DFT-PBEsol predicts that a single Ru adatom on Cu(111) with Mg in a quarter of its top layer (remark: the same calculation in r2SCAN+rVV10 missed its lab check on metal adatoms; functionals disagree on its spin; the added element's arrangement is assumed) has an energy change on adsorbing an isolated atom on the surface (negative if bound) of -4.876 eV.